First-principles data

- Li(110)–LaScO3(001) interface: r2SCAN+rVV10 (remark: this method failed a lab check: a work of adhesion's change between two substrates) work of separation 1.13 J/m², work of adhesion (at most twice the metal's surface energy) 1.10 J/m², contact angle 0 degrees
- PbBrF(001) on a HfPdSn(100) substrate: r2SCAN+rVV10 work of separation 0.48 J/m², shortest distance across 2.70 Å, interface dipole 0.28 eV